When a surface O atom (bonded to Si, and to Ru of the adsorbate; 0.2 Å below the adsorbate-free surface's top heavy atom) beside the adsorbed product of the step O-Ru(C5H5)* + H2 → O-RuH* + CpH (earlier: RuCp2 binds at O-H and loses Cp as CpH) on SiO2(101) (α-cristobalite, single SiOH: 4.9 nm⁻²) (adsorbed at a surface density of 0.61 × 10¹⁴ per cm²) is calculated with HSE06 ΔSCF on r2SCAN+rVV10 geometries (remark: its lab check passed, but had no case like this; the product may have lower forms), the BE(O 1s) relative to E_vac of the surface prior to adsorption (single-line experimental calibration) is 535.73 eV and the O 1s relative binding energy (substrate line set to zero) is -2.23 eV.